{"formula": "Ag2CuAl4", "sg": "R3m", "case": "In atom occupying an Al lattice site (next to 3 Ag, 6 Al and 3 Cu), 1 in 16", "xc": "r2SCAN", "substitution energy [eV]": 0.54}
{"formula": "YCuBC", "sg": "P4/nmm", "case": "Ni atom occupying a Cu lattice site, 1 in 8", "xc": "r²SCAN+rVV10", "remark": "doubtful: it includes the strain energy of another functional's geometry", "substitution energy [eV]": -0.51}
{"formula": "Ba2SbTe5", "sg": "I4mm", "case": "Sn atom occupying a Sb lattice site, 1 in 4", "xc": "vdW-DF2", "remark": "doubtful", "substitution energy [eV]": -0.27}
{"formula": "ScAg2Sb", "sg": "P4/mmm", "case": "Hf atom occupying a Sc lattice site, 1 in 8", "xc": "r²SCAN+D3(BJ)-ATM+SOC", "substitution energy [eV]": 1.04}
{"formula": "2H-NbSe2", "sg": "P63/mmc", "case": "Cr substituting for Nb, 1 in 8", "xc": "HSE06", "remark": "doubtful: it includes the strain energy of another functional's geometry", "substitution energy [eV]": 0.58}
{"formula": "Cs2PbCrCl6", "sg": "I4/m", "case": "Sn atom occupying a Pb lattice site, 1 in 4", "xc": "PBEsol", "substitution energy [eV]": 0.27}
{"formula": "calcium pyrotantalate (Ca2Ta2O7)", "sg": "Fd-3m", "case": "Si atom occupying an O lattice site (next to 4 Ca), 1 in 28", "xc": "PBEsol", "substitution energy [eV]": 10.08}
{"formula": "hafnium disilicide (HfSi2)", "sg": "C2/c", "case": "Pb atom occupying a Si lattice site (next to 6 Hf and 2 Si), 1 in 20", "xc": "PBEsol", "substitution energy [eV]": 2.53}
{"formula": "BaCa2Mg9", "sg": "C2/m", "case": "Cu atom occupying a Mg lattice site (site 2 of 3), 1 in 27", "xc": "PBEsol", "substitution energy [eV]": 0.41}
{"formula": "Mg4ScSe5", "sg": "I4/mmm", "case": "Ca substituting for Mg (site 2 of 2), 1 in 20", "xc": "r2SCAN", "substitution energy [eV]": -1.66}
{"formula": "ZnSe", "sg": "P42/mnm", "case": "P substituting for Se, 1 in 16", "xc": "r²SCAN+SOC", "remark": "doubtful: it includes the strain energy of another functional's geometry", "substitution energy [eV]": 2.17}
{"formula": "TiNiAl2", "sg": "P3m1", "case": "Pt atom occupying a Ni lattice site, 1 in 9", "xc": "HSE06", "substitution energy [eV]": -1.38}
{"formula": "CuAl5", "sg": "P-3m1", "case": "Ge atom occupying an Al lattice site (site 3 of 3), 1 in 20", "xc": "rSCAN", "remark": "doubtful: it includes the strain energy of another functional's geometry", "substitution energy [eV]": 0.62}
{"formula": "Ca2Mg3La", "sg": "P4/mmm", "case": "Sr atom occupying a La lattice site, 1 in 4", "xc": "PET-OMat-S (machine-learned potential)", "substitution energy [eV]": 0.17}
{"formula": "PdAuNiSn2", "sg": "P3m1", "case": "Sb substituting for Sn (next to 3 Ni and 3 Pd), 1 in 12", "xc": "HSE06", "substitution energy [eV]": 0.29}
{"formula": "Al7P5As2", "sg": "Cm", "case": "Sn atom occupying an Al lattice site (site 6 of 7), 1 in 21", "xc": "LDA", "remark": "doubtful: it includes the strain energy of another functional's geometry", "substitution energy [eV]": 1.92}